formula, space group, case, method, result
CdNbAu₂, P4/mmm, -, GGA-PBEsol, electronic density of states near the Fermi level (within about 0.2 eV) 0.605 states/eV per atom; average v_F 6.082 10⁵ m/s; G_Hill 43.68 GPa; Hill Young's modulus E_H 119.3 GPa; C11 192.7 GPa; C12 117.7 GPa
Co4GaAlSn2, Pmmm, -, r²SCAN, electronic density of states near the Fermi level (within about 0.2 eV) 0.286 states/eV per atom; spin polarisation of the electronic states near the Fermi level 20.58 %; maximum site-projected spin moment 0.890 Bohr magnetons
Ta₃NbMo₂, P4/mmm, -, HISS+SOC, electronic density of states near the Fermi level (within about 0.2 eV) 0.746 states/eV per atom
La₂PdZnAs₂O₂, P-4m2, under uniaxial strain of +1.6% in the [100] direction, r²SCAN, electronic density of states near the Fermi level (within about 0.2 eV) 0.442 states/eV per atom
HfPdNi₂Ge₂, P4mm, under biaxial strain of +2% in the (001) plane, revTPSS, electronic density of states near the Fermi level (within about 0.2 eV) 0.947 states/eV per atom
Mg₆CuGa, I4/mmm, -, LAK, electronic density of states near the Fermi level (within about 0.2 eV) 0.317 states/eV per atom
Sn₂Si₃C₄Ge, R3m, 6 GPa, r²SCAN, electronic density of states near the Fermi level (within about 0.2 eV) 0.100 states/eV per atom
Nb2In, I4/mmm, -, LDA, electronic density of states near the Fermi level (within about 0.2 eV) 0.897 states/eV per atom; average v_F 3.342 10⁵ m/s
rock-salt indium phosphide, Fm-3m, +1% biaxial (110) strain at constant perpendicular cell length, GGA-PBEsol, electronic density of states near the Fermi level (within about 0.2 eV) 0.544 states/eV per atom; average v_F 7.380 10⁵ m/s; E_strained − E_unstrained 2.526 meV atom⁻¹; mean biaxial stress (tension positive) 1.898 GPa
ruthenium diboride (RuB₂), Pmmn, +2.25% shear deformation between [001] and [100], mBEEF, electronic density of states near the Fermi level (within about 0.2 eV) 0.183 states/eV per atom; E_strained − E_unstrained 1.442 meV atom⁻¹; τ 2.409 GPa
RhSn₂, Fm-3m, -, GW (G0W0 from PBEsol), electronic density of states near the Fermi level (within about 0.2 eV) 0.418 states/eV per atom; average v_F 7.433 10⁵ m/s
Mg₄IrPdIn₂, P-6m2, -, optB88-vdW, electronic density of states near the Fermi level (within about 0.2 eV) 0.506 states/eV per atom
LaNi₂P₂, I4/mmm, 7.5 GPa, SCAN, electronic density of states near the Fermi level (within about 0.2 eV) 0.343 states/eV per atom
MoRuAu, I4mm, -, r²SCAN, electronic density of states near the Fermi level (within about 0.2 eV) 0.854 states/eV per atom; average v_F 2.580 10⁵ m/s
TiV2Ru, F-43m, at 6 GPa, r²SCAN, electronic density of states near the Fermi level (within about 0.2 eV) 1.096 states/eV per atom; average v_F 3.914 10⁵ m/s
MgZrPd₂, Fm-3m, -, LDA, electronic density of states near the Fermi level (within about 0.2 eV) 0.654 states/eV per atom; average v_F 5.098 10⁵ m/s
ZrTaSnS6, P3m1, at 3 GPa, HISS, electronic density of states near the Fermi level (within about 0.2 eV) 0.219 states/eV per atom
Ag2CuAl3, P3m1, -, r²SCAN, electronic density of states near the Fermi level (within about 0.2 eV) 0.258 states/eV per atom; direction-averaged Drude plasma frequency 6.739 eV; in-plane Drude plasma frequency 6.976 eV; ω_p ∥ c 6.237 eV; ρ × λ (directional average) 11.38 10⁻¹⁶ Ω m²; resistivity–mean free path product in the basal plane 10.34 10⁻¹⁶ Ω m²
NiAs-type niobium monosulfide, -, "uniaxial [1-100] strain of +2%, laterally clamped", mBEEF, "electronic density of states near the Fermi level (within about 0.2 eV) 0.637 states/eV per atom; average v_F 5.515 10⁵ m/s; E_strained − E_unstrained 4.142 meV atom⁻¹; σ (uniaxial, tension positive) 5.067 GPa"
HgSn4SeTe4, I4mm, -, HISS, electronic density of states near the Fermi level (within about 0.2 eV) 0.199 states/eV per atom
WNb3C3, R3m, -, r2SCAN+SOC, electronic density of states near the Fermi level (within about 0.2 eV) 0.349 states/eV per atom
KAgAlF₆, C2, -, r²SCAN, electronic density of states near the Fermi level (within about 0.2 eV) 0.632 states/eV per atom
VAu, P4/mmm, fixed VPt cell, r²SCAN, electronic density of states near the Fermi level (within about 0.2 eV) 1.151 states/eV per atom; average v_F 3.581 10⁵ m/s; direction-averaged Drude plasma frequency 5.950 eV; in-plane Drude plasma frequency 6.281 eV; ω_p ∥ c 5.225 eV; ρ × λ (directional average) 6.111 10⁻¹⁶ Ω m²
Ca4Cu3AuGa2, Cm, +2% biaxial strain in the (001) plane, r2SCAN+SOC, electronic density of states near the Fermi level (within about 0.2 eV) 0.465 states/eV per atom; E_strained − E_unstrained 6.174 meV atom⁻¹; mean biaxial stress (tension positive) 2.215 GPa